First-principles data

Within r2SCAN meta-GGA, Sc$_2$Co$_3$Si in P6$_3$/mmc is found to have an enthalpy of formation of -0.50 eV atom⁻¹.